Crystal; Space group; Theory; Remark; Result
ZnSrS₂; Pnma; DFT (r2SCAN); -; mean atomic volume 23.7 A^3/atom
Ag₅S; Cmmm; DFT (r2SCAN); -; incompressibility 95 GPa
Y4N3F; Cmmm; DFT (r2SCAN); metallic, and in good metals electrons carry most of the heat; "bulk modulus divided by modulus of rigidity 1.48; v_l 6.82 km/s; transverse elastic wave velocity v_t 4.06 km/s; average sound velocity 4.50 km/s; Debye temperature (Θ_D) 547 K; minimal lattice thermal conductivity (k_min) 1.4 W/mK"
ReScSr₂O₆; P2₁/c; hybrid DFT (HSE06); -; max abs(m) in Re atomic spheres 0.90 μ_B
VAl₂Br₈; C2/c; r²SCAN+U+rVV10; -; "Al 3p electron count per atom (filled states) 1.6; V 3d electron count per atom (filled states) 3.7; mean energy of the filled vanadium 3d states measured from the valence band edge -0.70 eV; Br 4p electron count per atom (filled states) 5.4; mean energy of the filled bromine 4p states measured from the valence band edge -2.65 eV"
InK₃Se₃; C2/m; r²SCAN+rVV10; -; "conduction-band effective mass at 20° from the normal to the (001) plane 0.27 m_e; electron effective mass along the b axis 0.31 m_e; electron effective mass at 17° from [101̄] 0.38 m_e"
TmHoNa₂S₄; P2/m; DFT (r2SCAN); -; "DOS effective mass m_d* of the conduction band 1.2 m_e; effective density of states at the conduction band edge at room temperature 3.3e+19 per cm³; energy separation to the next conduction band 0.01 eV; hole effective mass m_h* 0.95 m_e; hole density-of-states effective mass 1.9 m_e; effective density of states in the valence band at room temperature 6.5e+19 per cm³"
PdPt7Bi2P2; I4/mmm; DFT (r2SCAN); -; incompressibility 153 GPa
C₁₆H₁₆Ag₂F₆N₂O₆S₄; P1̄; r²SCAN+rVV10; -; "elastic stiffness constant C44 6.4 GPa; elastic stiffness constant C55 11.1 GPa; elastic stiffness constant C66 6.1 GPa; elastic stiffness constant C14 -1.8 GPa; elastic stiffness constant C15 -2.6 GPa; elastic stiffness constant C16 0.1 GPa"
AlGaIr₂Ti₂; P6̄m2; DFT (r2SCAN); -; N(E_F) with SOC 0.40 per eV per atom
Pt₃CrV; C2/c; DFT (r2SCAN); -; DOS at E_F 0.72 per eV per atom
C10H8N2O4; C2/c; r²SCAN+rVV10; -; "N 2p electron count per atom (filled states) 2.6; mean energy of the filled nitrogen 2p states measured from the valence band edge -6.42 eV"
MgCrRh2; P4/mmm; DFT (r2SCAN); -; theoretical band-gap energy 0.00 eV
SnCuYSeS₂; Cmcm; DFT (r2SCAN); -; "theoretical direct band gap deformation potential ∂E_g,dir/∂ln V -1.94 eV; K 52.0 GPa"
SnAg₂Ba₂; C2/c; DFT (r2SCAN); -; bandgap calculated with spin–orbit coupling (SOC) 0.00 eV
CdMgSe₂; P3m1; r²SCAN+rVV10; -; "effective hole mass parallel to the ab plane 1.8 m_e; hole effective mass along c 1.7 m_e"
Zr8CO3; C2/m; DFT (r2SCAN); -; "imaginary part of the interband dielectric function at 3 eV 12; imaginary part of the interband dielectric function at 5 eV 8.7"
PtRhCoFe; I4̄m2; hybrid DFT (HSE06); -; theoretical band-gap energy 0.00 eV
Ga₃Zn₄PdSr₂; P4̄m2; DFT (r2SCAN); -; "plasma frequency 4.87 eV; √⟨v_F²⟩ 7.21 ×10⁵ m/s; resistivity–mean free path product (ρλ) 15.4 ×10⁻¹⁶ Ω m²; minimum plasma frequency 3.48 eV; maximum plasma energy ħω_p 5.43 eV; product of bulk resistivity and mean free path (ρ_0λ) along the optimal axis 12.3 ×10⁻¹⁶ Ω m²"
YSc2Au; Immm; DFT (r2SCAN); -; "unscreened plasma energy of the conduction electrons 3.46 eV; lowest principal unscreened plasma frequency 2.92 eV; energy of the lowest-lying plasmon 12.35 eV; −ε′/ε″ (633 nm) 0.10; fraction of incident sunlight absorbed by an opaque specimen 42 %; daylight transmittance of a 10 nm film 32 %"
CuNi₁₅Ge₄; P4/mmm; DFT (r2SCAN); -; "average Ni Bader charge -0.06 e; average Cu Bader charge 0.04 e; average Ge Bader charge 0.22 e"
La₄As₃Se; P2/c; r²SCAN+rVV10; -; "DOS-weighted average of E − E_F over occupied As 4p states -2.39 eV; Se 4p electron count per atom (filled states) 4.5; DOS-weighted average of E − E_F over occupied Se 4p states -4.04 eV"
Na2ThPuTe4; P2/m; r²SCAN+rVV10; -; N(E_F) with SOC 0.53 per eV per atom
CrCoO₄; I4₁md; r²SCAN+U; -; "magnitude of the Cr quadrupole coupling constant 21.3 MHz; highest pure quadrupole resonance frequency of chromium 11.1 MHz"
Ag8P; I4/mmm; DFT (r2SCAN); -; "volume-normalised absorption cross-section of a small spherical particle in water over 400–700 nm 23 μm²/μm³; volume-normalised absorption cross-section of a small spherical particle in water over 700–1350 nm 3.1 μm²/μm³"
Ag₃Sb; Pmmn; DFT (r2SCAN); -; "Ag 4d PDOS at E_F (states/eV/Ag atom) 0.036; Sb 5s PDOS at E_F (states/eV/Sb atom) 0.039; Sb 5p PDOS at E_F (states/eV/Sb atom) 0.41"
NiPd2Pt; P4mm; DFT (r2SCAN); -; "modulus of elasticity in shear 81.0 GPa; Young's modulus 215 GPa; Poisson's ratio ν 0.33; density ρ 13.8 g cm⁻³; K 207 GPa; universal anisotropy factor A_U 0.59"
AgCu₄Pd₅; P4/mmm; DFT (r2SCAN); -; "plasma frequency 5.35 eV; √⟨v_F²⟩ 5.21 ×10⁵ m/s; resistivity–mean free path product (ρλ) 11.7 ×10⁻¹⁶ Ω m²; minimum plasma frequency 4.57 eV; maximum plasma energy ħω_p 5.70 eV; product of bulk resistivity and mean free path (ρ_0λ) along the optimal axis 10.2 ×10⁻¹⁶ Ω m²"
TaCs₂Cl₄F₂; C2/m; hybrid DFT (HSE06); -; theoretical lowest direct bandgap 2.47 eV
Ba2ScGaS5; Cmc21; r²SCAN+rVV10; -; "average Ba Bader charge 1.48 e; average Sc Bader charge 1.87 e; average Ga Bader charge 1.28 e; average S Bader charge -1.22 e"
beta-Co2As2O7; C2/m; r²SCAN+U; -; "band gap pressure coefficient 9.3 meV/GPa; theoretical dE_g/d ln V -1.12 eV; theoretical direct band gap deformation potential ∂E_g,dir/∂ln V -1.49 eV; log-log slope of magnetic moment versus volume 0.06; K 121 GPa"
SnZn₂PtRh₄; P4/mmm; DFT (r2SCAN); -; formation energy from the elements -0.33 eV atom⁻¹